Relaxed structures from a DFT study of the Ga vacancy at the perfect basal screw dislocation in GaN (P63mc)

They can include metastable forms and reference structures, such as a clean host or a free molecule. Learned potentials proposed many of the starting structures, and made any amorphous part.

The defect in the perfect supercell (Ga287N288, charge +2, net moment 1 μB), relaxed in r2SCAN:
575
Lattice="16.5425 -15.5511 0 16.5425 15.5511 0 0 0 12.7345" pbc="T T T"
Ga 14.694 -12.94 0.019
Ga 12.865 -10.365 -0.001
Ga 9.201 -7.786 0
Ga 14.708 -7.776 0
N 9.199 -5.83 0
N 14.71 -5.825 -0.001
N 25.731 -5.829 0
Ga 7.369 -5.201 0.002
Ga 12.874 -5.188 0
Ga 23.892 -5.188 0
N 7.361 -3.242 0.002
N 12.871 -3.235 0
N 18.383 -3.233 -0.001
N 23.895 -3.235 0
N 29.408 -3.238 0.001
Ga 3.704 -2.759 0.008
Ga 9.21 -2.603 0.001
Ga 14.711 -2.596 0
Ga 20.22 -2.594 0
Ga 25.73 -2.598 0.001
N 31.234 -0.651 0.012
N 9.197 -0.649 -0.001
N 14.708 -0.642 0
N 20.221 -0.64 0
N 25.734 -0.644 0
Ga 7.38 0.001 0.001
Ga 12.873 -0.005 0
Ga 18.383 -0.003 0
Ga 23.893 -0.005 0
Ga 29.375 0 0.017
N 12.866 1.948 0
N 23.897 1.949 0
N 29.41 1.948 -0.001
N 18.382 1.953 0
Ga 9.201 2.59 -0.001
Ga 14.706 2.586 0
Ga 20.22 2.586 0
Ga 25.733 2.586 0
N 9.187 4.538 -0.001
N 14.702 4.542 0
N 20.22 4.545 0.001
N 25.738 4.54 -0.001
Ga 7.353 5.183 -0.001
Ga 12.863 5.176 0
Ga 18.381 5.175 0.001
Ga 23.9 5.174 0.001
N 12.862 7.13 0.001
N 18.383 7.14 0.002
N 23.902 7.131 0.001
Ga 9.188 7.771 0
Ga 14.697 7.759 0.005
Ga 20.227 7.751 0.003
N 14.699 9.72 0.005
N 20.231 9.726 0.004
Ga 18.386 10.301 0.029
Ga 12.854 10.357 0.004
N 18.403 12.306 0.026
Ga 14.69 12.945 0.024
N 15.614 -13.604 1.589
Ga 17.461 -12.995 1.562
N 11.951 -11.011 1.59
N 17.46 -11.023 1.587
Ga 15.629 -10.369 1.592
Ga 21.134 -10.372 1.585
N 10.115 -8.42 1.592
N 15.627 -8.419 1.59
N 21.137 -8.424 1.588
Ga 11.954 -7.78 1.592
Ga 17.465 -7.78 1.587
Ga 22.973 -7.779 1.591
N 6.445 -5.83 1.594
N 11.954 -5.828 1.591
N 17.466 -5.828 1.589
N 22.976 -5.829 1.591
Ga 10.121 -5.194 1.593
Ga 15.629 -5.187 1.591
Ga 21.138 -5.186 1.591
Ga 26.646 -5.191 1.594
N 4.611 -3.236 1.604
N 10.115 -3.238 1.593
N 15.627 -3.234 1.591
N 21.139 -3.235 1.591
N 26.65 -3.238 1.593
Ga 6.463 -2.614 1.596
Ga 11.958 -2.599 1.592
Ga 17.466 -2.594 1.591
Ga 22.975 -2.596 1.592
Ga 28.482 -2.603 1.598
N 0.869 -0.679 1.625
N 6.449 -0.658 1.585
N 11.951 -0.645 1.591
N 17.464 -0.641 1.591
N 22.978 -0.643 1.592
N 28.484 -0.649 1.6
Ga 10.122 -0.006 1.592
Ga 15.627 -0.004 1.592
Ga 21.139 -0.004 1.592
Ga 26.642 -0.005 1.596
Ga 32.178 0.002 1.599
N 4.59 1.931 1.579
N 10.108 1.945 1.592
N 26.653 1.947 1.592
N 15.624 1.951 1.592
N 21.14 1.951 1.592
Ga 6.445 2.597 1.584
Ga 11.951 2.586 1.592
Ga 17.463 2.586 1.592
Ga 22.978 2.585 1.592
Ga 28.486 2.59 1.595
N 6.43 4.535 1.589
N 11.944 4.538 1.592
N 17.462 4.544 1.592
N 22.98 4.541 1.592
Ga 10.108 5.179 1.592
Ga 15.621 5.172 1.594
Ga 21.142 5.172 1.594
Ga 26.655 5.178 1.592
N 10.106 7.13 1.592
N 15.62 7.129 1.594
N 21.143 7.133 1.595
Ga 11.943 7.767 1.594
Ga 17.457 7.752 1.601
Ga 22.987 7.758 1.595
N 11.944 9.721 1.595
N 17.457 9.713 1.604
Ga 21.155 10.323 1.609
Ga 15.614 10.351 1.6
N 15.623 12.3 1.591
Ga 17.448 12.975 1.616
Ga 4.676 0.032 1.7
Ga 1.821 -0.001 3.126
N 18.378 -13.609 3.172
Ga 14.701 -12.962 3.182
N 14.707 -11.012 3.181
N 20.22 -11.018 3.178
Ga 12.869 -10.37 3.183
Ga 18.377 -10.374 3.173
N 12.871 -8.419 3.183
N 18.383 -8.424 3.179
N 23.892 -8.422 3.182
Ga 9.199 -7.785 3.185
Ga 14.709 -7.778 3.181
Ga 20.218 -7.779 3.18
N 9.198 -5.83 3.184
N 14.71 -5.827 3.182
N 20.221 -5.829 3.182
N 25.731 -5.829 3.185
Ga 7.367 -5.199 3.19
Ga 12.875 -5.189 3.183
Ga 18.384 -5.186 3.181
Ga 23.892 -5.188 3.183
N 7.359 -3.24 3.187
N 12.871 -3.236 3.184
N 18.383 -3.234 3.182
N 23.895 -3.236 3.184
N 29.41 -3.24 3.185
Ga 3.669 -2.613 3.196
Ga 9.205 -2.604 3.186
Ga 14.711 -2.596 3.183
Ga 20.221 -2.595 3.183
Ga 25.73 -2.598 3.186
N 3.673 -0.658 3.164
N 9.196 -0.649 3.183
N 14.707 -0.643 3.183
N 20.221 -0.641 3.184
N 25.733 -0.645 3.187
N 31.236 -0.647 3.186
Ga 7.378 -0.002 3.202
Ga 12.873 -0.006 3.184
Ga 18.383 -0.004 3.183
Ga 23.893 -0.005 3.185
Ga 29.403 -0.003 3.19
N 7.347 1.943 3.179
N 12.865 1.947 3.184
N 23.897 1.948 3.184
N 29.408 1.948 3.184
N 18.382 1.951 3.184
Ga 3.658 2.593 3.185
Ga 9.195 2.589 3.183
Ga 14.705 2.585 3.184
Ga 20.221 2.585 3.184
Ga 25.733 2.586 3.185
N 9.187 4.537 3.183
N 14.702 4.539 3.185
N 20.221 4.542 3.185
N 25.737 4.539 3.184
Ga 7.351 5.181 3.183
Ga 12.864 5.175 3.185
Ga 18.382 5.171 3.186
Ga 23.9 5.174 3.185
N 12.863 7.129 3.185
N 18.383 7.13 3.188
N 23.901 7.131 3.186
Ga 9.187 7.77 3.184
Ga 14.699 7.763 3.188
Ga 20.221 7.757 3.189
N 14.702 9.718 3.188
N 20.221 9.72 3.188
Ga 12.861 10.358 3.187
Ga 18.38 10.35 3.193
N 18.386 12.303 3.186
Ga 14.7 12.954 3.185
N 15.625 -13.608 4.772
Ga 17.457 -12.962 4.759
N 11.951 -11.012 4.774
N 17.464 -11.015 4.77
Ga 15.625 -10.368 4.77
Ga 21.138 -10.368 4.77
N 10.115 -8.42 4.776
N 15.628 -8.419 4.773
N 21.137 -8.421 4.772
Ga 11.954 -7.781 4.774
Ga 17.465 -7.776 4.77
Ga 22.974 -7.778 4.774
N 6.437 -5.829 4.777
N 11.954 -5.828 4.775
N 17.466 -5.826 4.773
N 22.976 -5.828 4.775
Ga 10.12 -5.193 4.776
Ga 15.629 -5.186 4.773
Ga 21.138 -5.186 4.773
Ga 26.648 -5.191 4.776
N 4.599 -3.238 4.777
N 10.115 -3.238 4.777
N 15.627 -3.234 4.775
N 21.139 -3.234 4.775
N 26.653 -3.237 4.777
Ga 6.441 -2.605 4.777
Ga 11.957 -2.599 4.775
Ga 17.466 -2.594 4.774
Ga 22.976 -2.596 4.776
Ga 28.486 -2.599 4.776
N 0.927 -0.647 4.767
N 6.43 -0.648 4.774
N 11.95 -0.645 4.775
N 17.464 -0.641 4.775
N 22.977 -0.643 4.777
N 28.49 -0.646 4.78
Ga 4.6 -0.003 4.782
Ga 10.12 -0.006 4.777
Ga 15.627 -0.005 4.775
Ga 21.139 -0.005 4.776
Ga 26.649 -0.006 4.777
Ga 32.165 -0.008 4.767
N 4.591 1.941 4.769
N 10.106 1.945 4.774
N 15.623 1.949 4.776
N 21.14 1.95 4.776
N 26.654 1.947 4.776
Ga 6.433 2.591 4.773
Ga 11.949 2.586 4.775
Ga 17.462 2.585 4.776
Ga 22.977 2.585 4.776
Ga 28.488 2.588 4.774
N 6.431 4.536 4.773
N 11.944 4.538 4.776
N 17.461 4.541 4.777
N 22.979 4.54 4.776
Ga 10.108 5.178 4.775
Ga 15.622 5.174 4.777
Ga 21.141 5.173 4.777
Ga 26.656 5.177 4.775
N 10.106 7.13 4.775
N 15.622 7.13 4.778
N 21.142 7.131 4.778
Ga 11.943 7.767 4.776
Ga 17.459 7.761 4.779
Ga 22.982 7.763 4.777
N 11.946 9.721 4.777
N 17.46 9.72 4.78
Ga 15.62 10.357 4.777
Ga 21.146 10.352 4.78
N 15.627 12.313 4.776
Ga 17.459 12.952 4.772
Ga 1.837 0.003 6.334
N 18.379 -13.605 6.362
Ga 14.7 -12.958 6.355
N 14.708 -11.01 6.364
N 20.219 -11.013 6.364
Ga 12.868 -10.369 6.364
Ga 18.382 -10.362 6.356
N 12.872 -8.419 6.366
N 18.383 -8.416 6.363
N 23.892 -8.421 6.366
Ga 9.198 -7.785 6.367
Ga 14.709 -7.775 6.363
Ga 20.22 -7.774 6.364
N 9.196 -5.829 6.367
N 14.71 -5.825 6.365
N 20.221 -5.826 6.366
N 25.732 -5.828 6.368
Ga 7.364 -5.197 6.366
Ga 12.874 -5.188 6.366
Ga 18.384 -5.184 6.364
Ga 23.893 -5.188 6.366
N 7.356 -3.239 6.367
N 12.871 -3.235 6.367
N 18.383 -3.233 6.366
N 23.896 -3.235 6.367
N 29.412 -3.237 6.369
Ga 3.678 -2.608 6.366
Ga 9.201 -2.602 6.367
Ga 14.711 -2.595 6.366
Ga 20.221 -2.594 6.367
Ga 25.731 -2.598 6.367
N 3.673 -0.65 6.371
N 9.192 -0.647 6.367
N 14.707 -0.642 6.367
N 20.221 -0.641 6.367
N 25.735 -0.645 6.369
N 31.257 -0.645 6.374
Ga 7.365 -0.005 6.362
Ga 12.872 -0.005 6.367
Ga 18.383 -0.004 6.367
Ga 23.895 -0.006 6.368
Ga 29.409 -0.004 6.364
N 7.348 1.943 6.365
N 12.865 1.948 6.367
N 23.897 1.948 6.368
N 29.412 1.946 6.366
N 18.382 1.951 6.368
Ga 3.673 2.595 6.36
Ga 9.193 2.588 6.366
Ga 14.705 2.585 6.367
Ga 20.22 2.585 6.367
Ga 25.733 2.586 6.367
N 9.187 4.537 6.367
N 14.702 4.541 6.368
N 20.22 4.542 6.368
N 25.737 4.539 6.367
Ga 7.352 5.182 6.364
Ga 12.864 5.176 6.367
Ga 18.382 5.173 6.368
Ga 23.899 5.175 6.367
N 12.864 7.131 6.368
N 18.382 7.133 6.369
N 23.9 7.131 6.367
Ga 9.188 7.771 6.367
Ga 14.7 7.765 6.367
Ga 20.221 7.762 6.367
N 14.704 9.723 6.37
N 20.22 9.724 6.369
Ga 12.862 10.358 6.367
Ga 18.381 10.354 6.364
N 18.382 12.316 6.373
Ga 14.7 12.952 6.363
Ga 17.447 -12.934 7.933
Ga 4.629 0.002 7.93
Ga 17.453 12.943 7.95
N 15.624 -13.597 7.956
N 11.951 -11.011 7.957
N 17.463 -11.001 7.951
Ga 15.622 -10.357 7.951
Ga 21.14 -10.362 7.953
N 10.115 -8.42 7.958
N 15.627 -8.413 7.956
N 21.138 -8.418 7.957
Ga 11.953 -7.779 7.956
Ga 17.464 -7.771 7.954
Ga 22.976 -7.776 7.957
N 6.439 -5.828 7.959
N 11.954 -5.827 7.958
N 17.465 -5.823 7.957
N 22.976 -5.827 7.958
Ga 10.12 -5.193 7.957
Ga 15.629 -5.184 7.957
Ga 21.139 -5.184 7.958
Ga 26.647 -5.19 7.959
N 4.598 -3.236 7.962
N 10.114 -3.238 7.958
N 15.627 -3.232 7.958
N 21.139 -3.233 7.958
N 26.655 -3.237 7.96
Ga 6.447 -2.608 7.957
Ga 11.956 -2.598 7.958
Ga 17.466 -2.594 7.958
Ga 22.976 -2.595 7.959
Ga 28.487 -2.602 7.958
N 6.439 -0.651 7.962
N 0.921 -0.648 7.979
N 11.95 -0.644 7.959
N 17.464 -0.64 7.959
N 22.978 -0.642 7.96
N 28.497 -0.647 7.959
Ga 10.12 -0.005 7.956
Ga 15.627 -0.004 7.959
Ga 21.139 -0.004 7.959
Ga 26.649 -0.006 7.958
Ga 32.158 0.014 7.954
N 4.592 1.943 7.96
N 10.107 1.946 7.958
N 26.655 1.947 7.959
N 15.624 1.951 7.959
N 21.14 1.951 7.96
Ga 6.439 2.594 7.956
Ga 11.949 2.587 7.958
Ga 17.462 2.586 7.959
Ga 22.977 2.585 7.959
Ga 28.487 2.59 7.954
N 6.431 4.538 7.958
N 11.944 4.539 7.959
N 17.461 4.544 7.96
N 22.979 4.541 7.959
Ga 10.108 5.179 7.958
Ga 15.622 5.175 7.959
Ga 21.141 5.173 7.958
Ga 26.655 5.178 7.957
N 10.106 7.131 7.959
N 15.622 7.134 7.96
N 21.142 7.133 7.959
Ga 11.943 7.768 7.959
Ga 17.459 7.76 7.956
Ga 22.983 7.763 7.958
N 11.946 9.724 7.96
N 17.461 9.726 7.959
Ga 15.617 10.355 7.957
Ga 21.149 10.351 7.952
N 15.627 12.317 7.964
Ga 1.941 0.089 9.392
N 18.378 -13.584 9.538
Ga 14.692 -12.938 9.532
N 14.705 -11.001 9.545
N 20.219 -11.007 9.549
Ga 12.863 -10.364 9.548
Ga 18.378 -10.354 9.543
N 12.87 -8.416 9.549
N 18.384 -8.412 9.546
N 23.892 -8.42 9.55
Ga 9.2 -7.785 9.55
Ga 14.708 -7.772 9.548
Ga 20.221 -7.773 9.549
N 14.709 -5.823 9.549
N 20.221 -5.825 9.55
Ga 7.367 -5.199 9.546
Ga 12.874 -5.187 9.549
Ga 18.383 -5.184 9.55
N 7.358 -3.24 9.55
N 12.87 -3.234 9.55
Ga 3.69 -2.617 9.543
Ga 9.206 -2.604 9.549
Ga 7.38 0 9.535
Ga 29.387 -0.001 9.546
N 29.412 1.947 9.549
Ga 3.684 2.616 9.545
Ga 9.197 2.59 9.55
Ga 25.734 2.586 9.55
N 25.738 4.54 9.55
Ga 7.353 5.184 9.548
Ga 23.9 5.174 9.55
N 23.901 7.132 9.55
Ga 14.698 7.762 9.549
Ga 20.224 7.755 9.548
N 20.225 9.725 9.549
Ga 18.388 10.325 9.538
Ga 14.698 12.948 9.545
N 9.198 -5.829 9.55
N 25.732 -5.828 9.551
Ga 23.893 -5.187 9.55
N 18.383 -3.233 9.55
N 23.896 -3.235 9.551
N 29.415 -3.234 9.555
Ga 14.711 -2.595 9.55
Ga 20.221 -2.594 9.55
Ga 25.731 -2.597 9.551
N 3.682 -0.656 9.575
N 9.196 -0.649 9.552
N 14.707 -0.641 9.55
N 20.221 -0.64 9.551
N 25.736 -0.644 9.55
N 31.27 -0.644 9.561
Ga 12.873 -0.005 9.55
Ga 18.383 -0.003 9.551
Ga 23.894 -0.005 9.551
N 7.349 1.944 9.551
N 12.866 1.949 9.55
N 23.898 1.949 9.551
N 18.382 1.953 9.551
Ga 14.706 2.587 9.551
Ga 20.22 2.587 9.551
N 9.187 4.538 9.55
N 14.703 4.543 9.552
N 20.22 4.545 9.551
Ga 12.864 5.177 9.551
Ga 18.381 5.176 9.551
N 12.864 7.132 9.551
N 18.381 7.14 9.553
Ga 9.188 7.771 9.55
N 14.702 9.726 9.551
Ga 12.856 10.359 9.551
N 18.387 12.327 9.555
N 15.614 -13.585 11.136
Ga 17.456 -12.94 11.147
N 11.952 -11.01 11.14
N 17.454 -10.998 11.124
Ga 15.62 -10.356 11.138
Ga 21.137 -10.365 11.147
N 10.115 -8.42 11.142
N 15.625 -8.412 11.14
N 21.137 -8.42 11.141
Ga 11.954 -7.778 11.142
Ga 17.465 -7.776 11.142
Ga 22.975 -7.777 11.142
N 6.444 -5.829 11.143
N 11.954 -5.826 11.142
N 17.465 -5.826 11.141
N 22.976 -5.827 11.142
Ga 10.121 -5.193 11.142
Ga 15.629 -5.185 11.142
Ga 21.138 -5.185 11.142
Ga 26.646 -5.19 11.143
N 4.608 -3.235 11.137
N 10.115 -3.238 11.142
N 15.627 -3.233 11.142
N 21.139 -3.233 11.142
N 26.653 -3.236 11.143
Ga 6.466 -2.614 11.143
Ga 11.958 -2.598 11.142
Ga 17.465 -2.594 11.142
Ga 22.975 -2.595 11.143
Ga 28.483 -2.599 11.146
N 6.448 -0.658 11.148
N 11.951 -0.645 11.142
N 17.464 -0.64 11.142
N 22.978 -0.642 11.142
N 28.493 -0.644 11.144
Ga 4.672 0.029 11.075
Ga 10.123 -0.005 11.142
Ga 15.627 -0.004 11.142
Ga 21.139 -0.003 11.143
Ga 26.645 -0.004 11.143
N 4.595 1.934 11.143
N 10.109 1.946 11.141
N 26.655 1.948 11.142
N 15.624 1.952 11.142
N 21.14 1.952 11.143
Ga 6.45 2.598 11.146
Ga 11.951 2.587 11.142
Ga 17.463 2.587 11.143
Ga 22.978 2.585 11.143
Ga 28.487 2.592 11.142
N 6.43 4.537 11.141
N 11.944 4.539 11.142
N 17.461 4.546 11.143
N 22.98 4.542 11.143
Ga 10.108 5.18 11.142
Ga 15.622 5.176 11.143
Ga 21.142 5.173 11.143
Ga 26.654 5.178 11.142
N 10.106 7.131 11.142
N 15.623 7.138 11.144
N 21.143 7.136 11.143
Ga 11.943 7.768 11.143
Ga 17.459 7.76 11.144
Ga 22.988 7.758 11.142
N 11.945 9.723 11.144
N 17.463 9.743 11.148
Ga 15.599 10.328 11.148
Ga 21.155 10.322 11.136
Ga 31.981 0.078 11.171
N 15.623 12.325 11.152
Ga 17.469 12.709 11.166
N 1.015 -0.502 11.407
N 1.725 -0.19 12.31
N 18.357 -13.552 12.697
N 14.706 -11.003 12.73
N 20.221 -11.028 12.73
Ga 18.378 -10.381 12.731
N 12.87 -8.416 12.733
N 18.382 -8.427 12.73
N 23.892 -8.421 12.733
Ga 20.217 -7.778 12.733
N 20.22 -5.828 12.733
Ga 18.383 -5.185 12.733
N 7.355 1.943 12.733
Ga 3.633 2.564 12.728
